r2SCAN with HSE06 band edges predicts that Eu on Mg's site in Mg6SeS5 in C2/m (site 8j at 0.24 0.33 0.75, in the growth that favours it most) has a defect formation energy of the +2 charge state for E_F at the valence band edge of -0.02 eV, a defect formation energy of the +1 charge state for E_F at the valence band edge of -0.40 eV, a defect formation energy of the 0 charge state for E_F at the valence band edge of 1.02 eV and a defect formation energy of the -1 charge state for E_F at the valence band edge of 5.11 eV.